{"compound": "NiPt", "space_group": "Cmmm", "method": "DFT (r2SCAN)", "number of 3d electrons per nickel atom in filled states": 8.8, "occupied Ni 3d band centre relative to EF [eV]": -2.14, "number of 5d electrons per platinum atom in filled states": 9.0, "occupied Pt 5d band centre relative to EF [eV]": -3.84}
{"compound": "La4P2Se", "space_group": "No. 166", "method": "r2SCAN+rVV10", "number of 5d electrons per lanthanum atom in filled states": 2.1, "occupied La 5d band centre relative to EF [eV]": -2.32, "number of 4f electrons per lanthanum atom in filled states": 0.1, "occupied La 4f band centre relative to EF [eV]": -2.13, "number of 3p electrons per phosphorus atom in filled states": 3.7, "occupied P 3p band centre relative to EF [eV]": -2.63}
{"compound": "BaMn2Fe4O11", "space_group": "No. 9", "method": "r2SCAN+U", "number of 5p electrons per barium atom in filled states": 5.9, "Ba 5p-band center vs. VBM (occupied states) [eV]": -10.66, "number of 3d electrons per manganese atom in filled states": 4.8, "Mn 3d-band center vs. VBM (occupied states) [eV]": -4.46, "number of 3d electrons per iron atom in filled states": 5.7, "Fe 3d-band center vs. VBM (occupied states) [eV]": -5.77}
{"compound": "CaLaCu2", "space_group": "No. 225", "method": "DFT (r2SCAN)", "number of 5d electrons per lanthanum atom in filled states": 2.9, "occupied La 5d band centre relative to EF [eV]": -1.78, "number of 4f electrons per lanthanum atom in filled states": 0.1, "occupied La 4f band centre relative to EF [eV]": -1.71, "number of 3d electrons per copper atom in filled states": 9.8, "occupied Cu 3d band centre relative to EF [eV]": -2.98}
{"compound": "Ti6BiSb", "space_group": "No. 38", "method": "DFT (r2SCAN)", "number of 5s electrons per antimony atom in filled states": 1.5, "occupied Sb 5s band centre relative to EF [eV]": -10.71, "number of 5p electrons per antimony atom in filled states": 3.8, "occupied Sb 5p band centre relative to EF [eV]": -4.14}
{"compound": "Pd6AlSb2", "space_group": "No. 189", "method": "DFT (r2SCAN)", "number of 5p electrons per antimony atom in filled states": 3.3, "occupied Sb 5p band centre relative to EF [eV]": -4.48}
{"compound": "Mg4CuAg2", "space_group": "R-3m", "method": "DFT (r2SCAN)", "number of 3d electrons per copper atom in filled states": 9.9, "occupied Cu 3d band centre relative to EF [eV]": -3.04, "number of 4d electrons per silver atom in filled states": 9.9, "occupied Ag 4d band centre relative to EF [eV]": -5.56}
{"compound": "Mg3Mo2Al18", "space_group": "No. 227", "method": "DFT (r2SCAN)", "number of 4d electrons per molybdenum atom in filled states": 5.9, "occupied Mo 4d band centre relative to EF [eV]": -2.96, "number of 3p electrons per aluminum atom in filled states": 2.2, "occupied Al 3p band centre relative to EF [eV]": -4.20}
{"compound": "MgTaRuRh", "space_group": "No. 216", "method": "DFT (r2SCAN)", "number of 5d electrons per tantalum atom in filled states": 3.8, "occupied Ta 5d band centre relative to EF [eV]": -3.40, "number of 4d electrons per ruthenium atom in filled states": 7.6, "occupied Ru 4d band centre relative to EF [eV]": -2.77, "number of 4d electrons per rhodium atom in filled states": 8.4, "occupied Rh 4d band centre relative to EF [eV]": -3.52}
{"compound": "ordered Ga0.5Al1.5O3", "space_group": "No. 2", "method": "DFT (r2SCAN)", "number of 4s electrons per gallium atom in filled states": 0.5, "Ga 4s-band center vs. VBM (occupied states) [eV]": -5.97, "number of 4p electrons per gallium atom in filled states": 0.8, "Ga 4p-band center vs. VBM (occupied states) [eV]": -3.82, "number of 3p electrons per aluminum atom in filled states": 0.7, "Al 3p-band center vs. VBM (occupied states) [eV]": -3.88}
{"compound": "La7IrI12", "space_group": "No. 148", "method": "r2SCAN+rVV10", "number of 5d electrons per lanthanum atom in filled states": 2.0, "number of 4f electrons per lanthanum atom in filled states": 0.2, "La 4f-band center vs. VBM (occupied states) [eV]": -2.82, "number of 5d electrons per iridium atom in filled states": 7.7, "Ir 5d-band center vs. VBM (occupied states) [eV]": -3.03, "number of 5p electrons per iodine atom in filled states": 5.3}
{"compound": "UBr2F", "space_group": "No. 160", "method": "r2SCAN+rVV10", "number of 6d electrons per uranium atom in filled states": 1.2, "U 6d-band center vs. VBM (occupied states) [eV]": -5.47, "number of 5f electrons per uranium atom in filled states": 3.2, "U 5f-band center vs. VBM (occupied states) [eV]": -0.19, "number of 4p electrons per bromine atom in filled states": 5.3, "Br 4p-band center vs. VBM (occupied states) [eV]": -4.13}